Relaxed structures from a DFT study of the etch step (*O)SiF(CH3)2 + HF(g) + H2O(g) → *OH + H2O(g) + SiF2(CH3)2(g) (HF breaking the last Si-O back bond, with H2O as the proton's relay) on α-cristobalite SiO2(101) with 4.9 single silanols per nm²

They can include metastable forms, forms that only their symmetry keeps from distorting, and reference structures, such as a clean host or a free molecule. Many lattices were held, and may come from another functional. Learned potentials proposed many of the starting structures, and made any amorphous part.

A slab (2 C, 2 F, 24 H, 65 O and 33 Si atoms), relaxed in r2SCAN+rVV10 with the first 40 atoms held:
126
Lattice="12.8567 0 0 -2.0524 12.6918 0 0 0 27.5" pbc="T T F"
H 7.08 2.814 6
H 3.353 5.987 6
H -0.375 9.16 6
H 8.755 12.333 6
H 1.73 0.184 6.474
H 10.859 3.357 6.474
H 7.132 6.53 6.474
H 3.405 9.703 6.474
O 5.86 1.102 7.332
O 2.133 4.275 7.332
O 11.262 7.448 7.332
O 7.535 10.621 7.332
Si 6.589 2.542 7.355
Si 2.862 5.715 7.355
Si -0.866 8.888 7.355
Si 8.264 12.061 7.355
Si 2.254 0.295 7.843
O 9.267 0.518 7.773
Si 11.383 3.467 7.843
O 5.539 3.691 7.773
Si 7.656 6.64 7.843
O 1.812 6.864 7.773
Si 3.929 9.813 7.843
O 10.941 10.037 7.773
O 0 2.816 7.898
O 9.129 5.989 7.898
O 5.402 9.162 7.898
O 1.675 12.335 7.898
Si 5.232 0.017 8.345
O 2.383 1.84 8.29
Si 1.505 3.19 8.345
O 11.512 5.013 8.29
Si 10.634 6.363 8.345
O 7.785 8.186 8.29
Si 6.907 9.536 8.345
O 4.058 11.358 8.29
O 7.806 2.577 8.414
O 4.078 5.75 8.414
O 0.351 8.923 8.414
O 9.481 12.096 8.414
Si 9.108 1.721 8.847
Si 10.777 11.238 8.843
O 10.409 2.676 8.866
Si 5.376 4.893 8.856
O 6.682 5.846 8.864
Si 1.648 8.063 8.856
O 2.952 9.021 8.866
O -0.772 12.189 8.868
O 5.237 0.635 9.836
O 1.559 3.85 9.815
O 10.679 6.988 9.829
O 6.931 10.161 9.837
O 8.95 1.127 10.346
O 1.433 7.491 10.349
O 10.528 10.666 10.329
O 5.182 4.323 10.354
O 0.147 2.161 11.206
Si 4.648 0.417 11.318
Si 0.909 3.59 11.261
O 9.233 5.385 11.32
Si 10.054 6.778 11.298
O 5.522 8.521 11.329
Si 6.315 9.923 11.307
O 1.855 11.677 11.413
O -0.131 4.766 11.616
O 9.092 8.033 11.611
O 3.625 1.61 11.678
O 5.32 11.152 11.66
Si 9.495 1.379 11.848
Si -1.743 10.865 11.82
Si 5.708 4.532 11.876
Si 1.966 7.66 11.872
O -0.298 10.164 11.907
O 7.173 3.877 12.049
O 3.437 7.019 12.003
O 10.959 0.745 12.111
O 9.582 2.94 12.204
O -1.554 12.428 12.19
Si 12.519 1.108 12.336
O 5.827 6.09 12.271
O 2.077 9.217 12.293
O 5.879 0.502 12.375
O 2.064 3.596 12.393
Si 8.696 4.288 12.388
O 11.226 6.776 12.409
Si 4.944 7.442 12.402
O 7.489 9.939 12.422
Si 1.192 10.566 12.396
Si 3.397 2.773 12.788
Si -0.332 5.887 12.775
O 0.955 6.86 12.849
Si 8.842 9.112 12.783
Si 5.123 12.314 12.758
O 8.501 0.565 12.855
O 4.678 3.75 12.853
O 10.058 10.198 12.855
O -0.119 1.75 13.817
O 8.777 4.827 13.907
O 4.932 8.046 13.898
O 1.064 11.104 13.913
H 0.783 1.71 14.169
O 3.042 2.131 14.241
O -0.657 5.173 14.196
H 9.607 5.192 14.233
O 8.716 8.357 14.197
O 4.916 11.67 14.219
H 7.611 12.299 14.161
H -0.354 4.267 14.324
H 5.626 8.614 14.254
H 1.687 11.725 14.305
H 8.915 11.512 14.404
H 3.718 1.622 14.704
H 8.057 8.673 14.834
O 8.076 11.758 14.823
H 7.286 10.594 15.195
F 4.905 0.07 15.321
H 3.016 9.723 15.543
F 6.801 9.768 15.482
Si 4.187 11.865 15.665
H 7.529 1.154 16.311
C 3.585 10.259 16.308
H 4.428 9.628 16.597
C 7.282 0.197 16.78
H 6.167 12.375 17.006
H 2.942 10.4 17.182
H 6.775 0.405 17.726

A slab (2 C, 2 F, 24 H, 65 O and 33 Si atoms), relaxed in r2SCAN+rVV10 with the first 40 atoms held:
126
Lattice="12.8567 0 0 -2.0524 12.6918 0 0 0 27.5" pbc="T T F"
H 7.08 2.814 6
H 3.353 5.987 6
H -0.375 9.16 6
H 8.755 12.333 6
H 1.73 0.184 6.474
H 10.859 3.357 6.474
H 7.132 6.53 6.474
H 3.405 9.703 6.474
O 5.86 1.102 7.332
O 2.133 4.275 7.332
O 11.262 7.448 7.332
O 7.535 10.621 7.332
Si 6.589 2.542 7.355
Si 2.862 5.715 7.355
Si -0.866 8.888 7.355
Si 8.264 12.061 7.355
Si 2.254 0.295 7.843
O 9.267 0.518 7.773
Si 11.383 3.467 7.843
O 5.539 3.691 7.773
Si 7.656 6.64 7.843
O 1.812 6.864 7.773
Si 3.929 9.813 7.843
O 10.941 10.037 7.773
O 0 2.816 7.898
O 9.129 5.989 7.898
O 5.402 9.162 7.898
O 1.675 12.335 7.898
Si 5.232 0.017 8.345
O 2.383 1.84 8.29
Si 1.505 3.19 8.345
O 11.512 5.013 8.29
Si 10.634 6.363 8.345
O 7.785 8.186 8.29
Si 6.907 9.536 8.345
O 4.058 11.358 8.29
O 7.806 2.577 8.414
O 4.078 5.75 8.414
O 0.351 8.923 8.414
O 9.481 12.096 8.414
Si 10.777 11.237 8.848
Si 9.11 1.721 8.851
O 10.41 2.679 8.866
Si 5.378 4.892 8.855
O 6.68 5.851 8.866
Si 1.646 8.063 8.852
O 2.953 9.018 8.869
O -0.771 12.187 8.868
O 5.232 0.628 9.837
O 1.57 3.846 9.815
O 10.677 7.015 9.819
O 6.887 10.177 9.832
O 1.428 7.462 10.334
O 10.531 10.658 10.333
O 8.958 1.151 10.358
O 5.211 4.311 10.356
O 0.266 2.068 11.203
O 9.28 5.292 11.2
Si 4.683 0.389 11.333
Si 0.955 3.53 11.266
Si 10.058 6.709 11.271
O 5.57 8.495 11.347
Si 6.349 9.911 11.328
O 1.949 11.626 11.449
O -0.134 4.666 11.63
O 3.642 1.56 11.709
O 9.021 7.876 11.676
O -0.23 10.137 11.83
Si -1.698 10.795 11.82
O 5.338 11.084 11.803
Si 9.539 1.361 11.859
Si 5.732 4.493 11.881
Si 1.97 7.606 11.852
O 11.01 0.741 12.044
O 3.453 6.968 11.969
O 7.213 3.877 12.081
O 5.952 0.522 12.336
Si 12.565 1.05 12.341
O 9.628 2.919 12.265
Si 8.751 4.272 12.349
O 5.841 6.051 12.295
O 2.104 9.148 12.297
O 7.595 9.954 12.348
O -1.547 12.344 12.254
O 2.12 3.599 12.383
O 11.236 6.708 12.376
Si 4.957 7.402 12.369
Si 1.238 10.514 12.404
Si 3.419 2.733 12.812
Si -0.328 5.816 12.756
O 0.972 6.777 12.826
Si 8.872 9.06 12.767
O 10.179 10 12.834
Si 5.167 12.349 12.782
O 8.537 0.571 12.853
O 4.716 3.702 12.857
O -0.089 1.746 13.801
O 8.926 4.984 13.807
O 5.063 8.091 13.841
O 1.088 11.011 13.922
H 0.803 1.682 14.175
H 9.824 4.971 14.169
O -0.693 5.123 14.185
O 8.56 8.435 14.244
O 3.056 2.113 14.262
H -0.355 4.232 14.335
H 8.541 7.472 14.306
H 1.736 11.63 14.309
O 4.921 11.795 14.341
H 3.675 1.439 14.604
H 4.62 7.659 14.576
H 6.535 2.184 14.713
H 5.752 11.173 14.654
F 4.82 0.137 14.805
H 7.209 9.646 14.96
O 6.902 10.558 15.104
C 6.499 1.833 15.751
Si 4.249 12.674 15.805
H 6.966 10.811 16.034
H 5.626 2.32 16.199
H 7.397 2.176 16.265
H 2.981 10.693 16.506
F 5.739 12.351 16.53
C 3.275 11.627 16.999
H 2.343 12.123 17.282
H 3.84 11.379 17.898

A slab (2 C, 2 F, 24 H, 65 O and 33 Si atoms), relaxed in r2SCAN+rVV10 with the first 40 atoms held:
126
Lattice="12.8567 0 0 -2.0524 12.6918 0 0 0 27.5" pbc="T T F"
H 7.08 2.814 6
H 3.353 5.987 6
H -0.375 9.16 6
H 8.755 12.333 6
H 1.73 0.184 6.474
H 10.859 3.357 6.474
H 7.132 6.53 6.474
H 3.405 9.703 6.474
O 5.86 1.102 7.332
O 2.133 4.275 7.332
O 11.262 7.448 7.332
O 7.535 10.621 7.332
Si 6.589 2.542 7.355
Si 2.862 5.715 7.355
Si -0.866 8.888 7.355
Si 8.264 12.061 7.355
Si 2.254 0.295 7.843
O 9.267 0.518 7.773
Si 11.383 3.467 7.843
O 5.539 3.691 7.773
Si 7.656 6.64 7.843
O 1.812 6.864 7.773
Si 3.929 9.813 7.843
O 10.941 10.037 7.773
O 0 2.816 7.898
O 9.129 5.989 7.898
O 5.402 9.162 7.898
O 1.675 12.335 7.898
Si 5.232 0.017 8.345
O 2.383 1.84 8.29
Si 1.505 3.19 8.345
O 11.512 5.013 8.29
Si 10.634 6.363 8.345
O 7.785 8.186 8.29
Si 6.907 9.536 8.345
O 4.058 11.358 8.29
O 7.806 2.577 8.414
O 4.078 5.75 8.414
O 0.351 8.923 8.414
O 9.481 12.096 8.414
Si 10.778 11.237 8.846
Si 9.11 1.721 8.852
O 10.41 2.678 8.866
Si 5.378 4.892 8.858
O 6.68 5.851 8.864
Si 1.644 8.062 8.852
O 2.954 9.016 8.869
O -0.771 12.189 8.868
O 5.244 0.641 9.832
O 1.568 3.847 9.815
O 10.677 7.024 9.816
O 6.891 10.141 9.847
O 1.396 7.473 10.331
O 10.54 10.656 10.331
O 8.961 1.148 10.361
O 5.219 4.307 10.356
O 0.24 2.089 11.204
O 9.276 5.318 11.205
Si 4.685 0.393 11.322
Si 0.95 3.543 11.268
Si 10.063 6.729 11.271
Si 6.367 9.912 11.353
O 1.974 11.619 11.416
O 5.596 8.508 11.483
O -0.129 4.685 11.635
O 3.631 1.549 11.705
O 9.035 7.908 11.675
Si 1.982 7.603 11.836
O -0.205 10.151 11.822
Si -1.669 10.813 11.808
O 5.365 11.114 11.778
Si 9.543 1.375 11.86
Si 5.736 4.496 11.884
O 3.457 6.951 11.865
O 11.006 0.738 12.06
O 7.221 3.883 12.081
O 9.64 2.935 12.246
O -1.53 12.364 12.227
O 5.944 0.526 12.342
Si 12.564 1.059 12.34
Si 8.757 4.286 12.347
O 5.84 6.05 12.3
O 2.127 9.147 12.285
O 2.116 3.589 12.385
O 11.24 6.731 12.375
Si 4.913 7.373 12.431
O 7.624 10.007 12.37
Si 1.269 10.515 12.384
Si 3.421 2.729 12.805
O 4.723 3.685 12.847
Si -0.32 5.84 12.757
O 0.984 6.789 12.823
Si 8.904 9.098 12.756
O 10.215 10.025 12.836
Si 5.173 12.367 12.762
O 8.53 0.603 12.867
O -0.083 1.732 13.808
O 8.951 4.981 13.811
O 1.126 11.046 13.894
O 4.729 7.845 13.953
H 0.812 1.672 14.174
H 9.855 4.957 14.16
O -0.704 5.16 14.187
O 8.586 8.488 14.243
O 3.062 2.108 14.259
H 1.783 11.653 14.278
O 4.925 11.739 14.304
H -0.307 4.304 14.385
H 8.643 7.53 14.352
H 5.305 8.464 14.43
H 5.583 10.989 14.534
H 3.701 1.471 14.623
F 4.918 0.164 14.848
H 7.217 9.387 14.927
O 6.329 9.748 15.139
H 7.224 1.911 15.425
Si 4.203 12.407 15.903
H 6.351 10.143 16.027
C 6.65 1.493 16.262
H 2.979 10.316 16.258
H 5.75 2.102 16.364
F 5.638 11.789 16.571
C 3.11 11.235 16.844
H 2.11 11.644 17.002
H 7.266 1.594 17.157
H 3.546 10.952 17.803

A slab (2 C, 2 F, 24 H, 65 O and 33 Si atoms), relaxed in r2SCAN+rVV10 with the first 40 atoms held:
126
Lattice="12.8567 0 0 -2.0524 12.6918 0 0 0 27.5" pbc="T T F"
H 7.08 2.814 6
H 3.353 5.987 6
H -0.375 9.16 6
H 8.755 12.333 6
H 1.73 0.184 6.474
H 10.859 3.357 6.474
H 7.132 6.53 6.474
H 3.405 9.703 6.474
O 5.86 1.102 7.332
O 2.133 4.275 7.332
O 11.262 7.448 7.332
O 7.535 10.621 7.332
Si 6.589 2.542 7.355
Si 2.862 5.715 7.355
Si -0.866 8.888 7.355
Si 8.264 12.061 7.355
Si 2.254 0.295 7.843
O 9.267 0.518 7.773
Si 11.383 3.467 7.843
O 5.539 3.691 7.773
Si 7.656 6.64 7.843
O 1.812 6.864 7.773
Si 3.929 9.813 7.843
O 10.941 10.037 7.773
O 0 2.816 7.898
O 9.129 5.989 7.898
O 5.402 9.162 7.898
O 1.675 12.335 7.898
Si 5.232 0.017 8.345
O 2.383 1.84 8.29
Si 1.505 3.19 8.345
O 11.512 5.013 8.29
Si 10.634 6.363 8.345
O 7.785 8.186 8.29
Si 6.907 9.536 8.345
O 4.058 11.358 8.29
O 7.806 2.577 8.414
O 4.078 5.75 8.414
O 0.351 8.923 8.414
O 9.481 12.096 8.414
Si 1.644 8.062 8.85
Si 9.108 1.722 8.851
O 10.409 2.678 8.864
Si 5.378 4.892 8.856
O 6.68 5.849 8.865
O 2.954 9.012 8.868
Si 10.783 11.239 8.85
O -0.773 12.195 8.866
O 5.252 0.654 9.829
O 1.544 3.849 9.813
O 10.659 7.015 9.821
O 6.913 10.127 9.849
O 1.38 7.474 10.327
O 10.595 10.666 10.35
O 8.942 1.155 10.356
O 5.202 4.314 10.356
O 0.132 2.138 11.201
O 9.212 5.342 11.221
Si 4.628 0.392 11.294
Si 0.886 3.571 11.251
Si 10.01 6.75 11.266
Si 6.294 9.931 11.325
O 1.851 11.637 11.282
O 5.502 8.53 11.427
O -0.164 4.747 11.597
O 8.994 7.951 11.64
O 5.311 11.168 11.649
O 3.584 1.574 11.655
Si 1.936 7.627 11.839
Si 9.45 1.376 11.879
Si 5.681 4.521 11.892
O 3.399 6.956 11.914
Si -1.721 10.869 11.865
O 10.92 0.76 12.12
O 7.16 3.912 12.133
O -0.258 10.233 12.058
O 2.099 9.182 12.244
O 9.559 2.943 12.261
O 5.786 6.077 12.297
O -1.607 12.43 12.256
O 5.807 0.454 12.402
Si 12.473 1.118 12.357
O 2.049 3.601 12.372
Si 8.702 4.307 12.366
O 11.173 6.753 12.389
Si 4.867 7.409 12.421
O 7.502 9.978 12.411
Si 1.288 10.573 12.379
Si -0.373 5.872 12.744
Si 8.824 9.112 12.75
O 8.409 0.609 12.847
Si 3.357 2.734 12.767
O 4.65 3.707 12.842
O 0.913 6.847 12.828
O 10.098 10.092 12.836
Si 5.081 12.302 12.785
O -0.15 1.823 13.81
O 8.923 5.01 13.827
O 4.736 7.904 13.941
O 1.419 11.199 13.867
H 0.758 1.775 14.149
H 9.84 5 14.143
O 2.967 2.105 14.212
O -0.74 5.147 14.159
O 8.574 8.44 14.226
O 4.775 11.664 14.236
H -0.391 4.256 14.293
H 8.623 7.476 14.275
H 2.299 11.291 14.255
H 5.326 8.531 14.398
H 3.522 1.414 14.602
H 5.421 11.049 14.633
H 7.444 1.815 14.753
H 6.215 3.06 15.003
H 7.226 9.276 15.065
O 6.355 9.652 15.316
C 6.875 2.352 15.514
F 4.744 0.523 15.685
H 7.583 2.933 16.112
H 6.295 9.604 16.276
Si 5.9 1.217 16.573
F 6.795 0.01 17.109
H 4.422 2.824 17.687
C 5.065 2.003 18.014
H 4.446 1.279 18.55
H 5.798 2.408 18.716

A slab (2 C, 2 F, 24 H, 65 O and 33 Si atoms), relaxed in r2SCAN+rVV10 with the first 40 atoms held:
126
Lattice="12.8567 0 0 -2.0524 12.6918 0 0 0 27.5" pbc="T T F"
H 7.08 2.814 6
H 3.353 5.987 6
H -0.375 9.16 6
H 8.755 12.333 6
H 1.73 0.184 6.474
H 10.859 3.357 6.474
H 7.132 6.53 6.474
H 3.405 9.703 6.474
O 5.86 1.102 7.332
O 2.133 4.275 7.332
O 11.262 7.448 7.332
O 7.535 10.621 7.332
Si 6.589 2.542 7.355
Si 2.862 5.715 7.355
Si -0.866 8.888 7.355
Si 8.264 12.061 7.355
Si 2.254 0.295 7.843
O 9.267 0.518 7.773
Si 11.383 3.467 7.843
O 5.539 3.691 7.773
Si 7.656 6.64 7.843
O 1.812 6.864 7.773
Si 3.929 9.813 7.843
O 10.941 10.037 7.773
O 0 2.816 7.898
O 9.129 5.989 7.898
O 5.402 9.162 7.898
O 1.675 12.335 7.898
Si 5.232 0.017 8.345
O 2.383 1.84 8.29
Si 1.505 3.19 8.345
O 11.512 5.013 8.29
Si 10.634 6.363 8.345
O 7.785 8.186 8.29
Si 6.907 9.536 8.345
O 4.058 11.358 8.29
O 7.806 2.577 8.414
O 4.078 5.75 8.414
O 0.351 8.923 8.414
O 9.481 12.096 8.414
Si 9.109 1.72 8.847
Si 10.778 11.238 8.845
O 10.407 2.679 8.865
Si 5.379 4.896 8.852
O 6.683 5.848 8.867
Si 1.643 8.063 8.852
O 2.955 9.012 8.869
O -0.771 12.19 8.866
O 5.254 0.635 9.838
O 1.567 3.843 9.818
O 10.667 7.005 9.822
O 6.924 10.129 9.852
O 8.943 1.126 10.34
O 1.384 7.479 10.334
O 10.539 10.662 10.327
O 5.206 4.337 10.363
O 0.174 2.117 11.191
Si 4.666 0.369 11.315
Si 0.921 3.549 11.261
O 9.238 5.372 11.284
Si 10.044 6.781 11.288
Si 6.342 9.897 11.341
O 5.56 8.481 11.384
O 1.9 11.615 11.358
O -0.131 4.716 11.62
O 9.057 7.997 11.645
O 3.622 1.546 11.684
O 5.335 11.116 11.691
Si 9.496 1.352 11.845
Si 1.948 7.62 11.844
Si -1.718 10.839 11.819
Si 5.702 4.503 11.892
O 3.425 6.97 11.887
O -0.261 10.155 11.879
O 10.963 0.726 12.062
O 7.186 3.903 12.116
O 9.604 2.926 12.193
O -1.544 12.401 12.204
Si 12.516 1.073 12.325
O 2.091 9.165 12.287
O 5.871 0.446 12.396
O 2.082 3.56 12.388
Si 8.736 4.272 12.356
O 5.784 6.047 12.383
O 11.231 6.757 12.381
Si 4.887 7.413 12.4
O 7.519 9.935 12.448
Si 1.229 10.532 12.369
O 8.466 0.602 12.837
Si 3.395 2.709 12.79
O 4.688 3.683 12.85
Si -0.342 5.853 12.756
O 0.963 6.803 12.84
Si 8.867 9.106 12.818
O 10.129 10.116 12.84
Si 5.147 12.292 12.778
O -0.137 1.756 13.793
O 8.907 4.855 13.879
O 4.731 7.972 13.9
O 1.114 11.107 13.872
H 0.747 1.667 14.177
O -0.733 5.14 14.168
H 9.812 5.065 14.162
O 8.76 8.366 14.238
O 4.936 11.654 14.247
O 3.046 2.088 14.25
H -0.387 4.252 14.32
H 1.831 11.569 14.319
H 6.098 5.802 14.534
H 5.448 8.282 14.478
H 3.683 1.504 14.678
H 7.599 5.598 14.829
H 8.031 8.535 14.858
O 6.75 5.87 15.248
F 2.875 12.689 15.411
H 6.72 7.178 15.632
H 7.399 1.686 15.652
Si 4.385 12.122 15.707
F 6.637 8.196 15.8
H 3.55 9.912 16.312
C 7.398 0.854 16.364
H 8.439 0.564 16.534
C 4.213 10.646 16.781
H 5.184 10.161 16.926
H 6.988 1.215 17.31
H 3.806 10.901 17.763

A slab (2 C, 2 F, 24 H, 65 O and 33 Si atoms), relaxed in r2SCAN+rVV10 with the first 40 atoms held:
126
Lattice="12.8567 0 0 -2.0524 12.6918 0 0 0 27.5" pbc="T T F"
H 7.08 2.814 6
H 3.353 5.987 6
H -0.375 9.16 6
H 8.755 12.333 6
H 1.73 0.184 6.474
H 10.859 3.357 6.474
H 7.132 6.53 6.474
H 3.405 9.703 6.474
O 5.86 1.102 7.332
O 2.133 4.275 7.332
O 11.262 7.448 7.332
O 7.535 10.621 7.332
Si 6.589 2.542 7.355
Si 2.862 5.715 7.355
Si -0.866 8.888 7.355
Si 8.264 12.061 7.355
Si 2.254 0.295 7.843
O 9.267 0.518 7.773
Si 11.383 3.467 7.843
O 5.539 3.691 7.773
Si 7.656 6.64 7.843
O 1.812 6.864 7.773
Si 3.929 9.813 7.843
O 10.941 10.037 7.773
O 0 2.816 7.898
O 9.129 5.989 7.898
O 5.402 9.162 7.898
O 1.675 12.335 7.898
Si 5.232 0.017 8.345
O 2.383 1.84 8.29
Si 1.505 3.19 8.345
O 11.512 5.013 8.29
Si 10.634 6.363 8.345
O 7.785 8.186 8.29
Si 6.907 9.536 8.345
O 4.058 11.358 8.29
O 7.806 2.577 8.414
O 4.078 5.75 8.414
O 0.351 8.923 8.414
O 9.481 12.096 8.414
Si 1.642 8.065 8.848
Si 10.779 11.238 8.847
Si 9.108 1.72 8.856
O 10.41 2.675 8.865
Si 5.379 4.895 8.859
O 6.683 5.849 8.864
O 2.955 9.012 8.87
O -0.771 12.189 8.868
O 5.225 0.627 9.837
O 1.558 3.837 9.819
O 10.705 7.006 9.816
O 6.929 10.143 9.849
O 1.363 7.491 10.33
O 10.549 10.656 10.332
O 8.935 1.156 10.362
O 5.207 4.362 10.379
O 0.221 2.063 11.201
O 9.288 5.267 11.177
Si 10.051 6.695 11.247
Si 4.668 0.374 11.328
Si 0.925 3.519 11.264
O 5.509 8.464 11.275
Si 6.327 9.864 11.322
O 1.904 11.615 11.418
O -0.154 4.665 11.624
O 9.005 7.872 11.59
O 3.625 1.546 11.713
O 5.322 11.059 11.734
Si 1.917 7.604 11.841
Si -1.733 10.796 11.839
Si 9.48 1.338 11.881
Si 5.702 4.533 11.916
O 3.395 6.954 11.88
O -0.262 10.139 11.915
O 10.963 0.736 12.057
O 7.19 3.944 12.116
Si 12.515 1.053 12.347
O 9.561 2.896 12.305
Si 4.871 7.417 12.334
O 2.086 9.141 12.327
O -1.592 12.346 12.275
O 5.912 0.467 12.354
O 2.089 3.573 12.383
Si 8.744 4.284 12.353
O 5.775 6.084 12.39
O 11.204 6.705 12.378
O 7.505 9.824 12.432
Si 1.228 10.523 12.413
Si 3.399 2.726 12.807
Si -0.361 5.808 12.755
O 0.933 6.778 12.825
Si 8.853 8.988 12.752
O 10.107 10.001 12.811
Si 5.132 12.261 12.799
O 8.484 0.523 12.857
O 4.691 3.697 12.857
O -0.139 1.767 13.799
O 8.966 5.041 13.786
O 4.837 8.111 13.82
H 4.231 8.861 13.886
O 1.155 11.04 13.936
H 0.741 1.682 14.194
H 9.86 4.972 14.157
O -0.733 5.107 14.176
H 8.766 7.251 14.151
O 8.719 8.219 14.186
O 3.03 2.121 14.265
H -0.387 4.218 14.33
O 4.804 11.632 14.25
H 1.751 11.705 14.304
H 3.683 1.57 14.719
F 4.841 0.178 15.221
H 5.993 8.62 15.227
H 7.14 1.869 15.361
H 7.506 8.677 15.412
Si 4.286 12.281 15.67
O 6.671 8.911 15.862
H 6.703 10.36 16.1
C 7.216 1.127 16.164
F 6.722 11.331 16.286
H 8.268 0.938 16.37
H 3.009 10.363 16.446
C 3.808 10.978 16.876
H 6.754 1.56 17.056
H 4.638 10.335 17.167
H 3.405 11.441 17.782

A slab (2 C, 2 F, 24 H, 65 O and 33 Si atoms), relaxed in r2SCAN+rVV10 with the first 40 atoms held:
126
Lattice="12.8567 0 0 -2.0524 12.6918 0 0 0 27.5" pbc="T T F"
H 7.08 2.814 6
H 3.353 5.987 6
H -0.375 9.16 6
H 8.755 12.333 6
H 1.73 0.184 6.474
H 10.859 3.357 6.474
H 7.132 6.53 6.474
H 3.405 9.703 6.474
O 5.86 1.102 7.332
O 2.133 4.275 7.332
O 11.262 7.448 7.332
O 7.535 10.621 7.332
Si 6.589 2.542 7.355
Si 2.862 5.715 7.355
Si -0.866 8.888 7.355
Si 8.264 12.061 7.355
Si 2.254 0.295 7.843
O 9.267 0.518 7.773
Si 11.383 3.467 7.843
O 5.539 3.691 7.773
Si 7.656 6.64 7.843
O 1.812 6.864 7.773
Si 3.929 9.813 7.843
O 10.941 10.037 7.773
O 0 2.816 7.898
O 9.129 5.989 7.898
O 5.402 9.162 7.898
O 1.675 12.335 7.898
Si 5.232 0.017 8.345
O 2.383 1.84 8.29
Si 1.505 3.19 8.345
O 11.512 5.013 8.29
Si 10.634 6.363 8.345
O 7.785 8.186 8.29
Si 6.907 9.536 8.345
O 4.058 11.358 8.29
O 7.806 2.577 8.414
O 4.078 5.75 8.414
O 0.351 8.923 8.414
O 9.481 12.096 8.414
Si 9.105 1.724 8.844
Si 5.372 4.889 8.85
Si 10.776 11.234 8.848
O 10.413 2.671 8.868
O 6.68 5.841 8.867
Si 1.653 8.068 8.857
O 2.956 9.024 8.863
O -0.776 12.19 8.869
O 5.295 0.648 9.828
O 1.514 3.819 9.833
O 10.697 6.992 9.828
O 6.929 10.163 9.832
O 5.124 4.287 10.327
O 10.534 10.636 10.329
O 8.91 1.172 10.355
O 1.483 7.526 10.369
O 9.21 5.322 11.185
O 1.802 11.649 11.212
Si 4.638 0.373 11.27
O 0.146 2.148 11.317
Si 0.908 3.584 11.308
Si 10.033 6.717 11.269
O 5.535 8.501 11.311
Si 6.318 9.916 11.303
O 3.606 1.566 11.604
O 9.013 7.927 11.599
O -0.117 4.767 11.683
O 5.329 11.147 11.657
Si 5.669 4.465 11.84
Si 11.085 10.802 11.84
Si 9.424 1.397 11.865
O 7.148 3.826 11.948
Si 1.97 7.713 11.906
O -0.289 10.188 11.955
O 10.882 0.74 12.095
O 3.441 7.086 12.123
O 5.806 6.027 12.215
O -1.65 12.37 12.222
O 9.543 2.947 12.31
Si 8.646 4.304 12.313
O 2.09 9.272 12.342
Si 1.217 10.629 12.333
O 5.795 0.386 12.407
Si 12.442 1.054 12.359
O 2.102 3.584 12.395
O 11.162 6.692 12.422
Si 4.994 7.414 12.398
O 7.51 9.944 12.396
Si 3.394 2.685 12.76
O 4.68 3.666 12.844
Si -0.33 5.907 12.831
O 0.912 6.94 12.839
Si 8.8 9.036 12.757
O 10.088 10.019 12.845
Si 5.096 12.276 12.785
O 8.399 0.63 12.869
O 8.723 5.075 13.737
O 1.27 11.431 13.749
O 12.549 1.601 13.9
O 5.206 7.992 13.899
H 3.246 0.975 14.177
H 0.568 1.826 14.247
O 3.068 1.927 14.165
H 6.124 8.108 14.183
O 8.451 8.303 14.167
O 4.958 11.594 14.228
O -0.411 5.292 14.312
H 8.729 7.38 14.25
H 9.199 4.632 14.467
H 1.795 11.087 14.487
H 9.516 1.1 14.61
H 11.699 4.761 14.622
H 11.051 1.301 14.83
O 10.17 1.436 15.243
H 10.178 2.833 15.381
F 10.273 3.839 15.469
F 3.001 11.059 15.83
Si 4.561 11.5 15.802
H 6.129 1.206 16.018
H 5.23 9.194 16.171
H 6.593 10.288 16.448
C 6.711 0.473 16.586
H 7.746 0.825 16.635
C 5.519 10.155 16.605
H 6.319 0.453 17.606
H 5.335 10.115 17.681
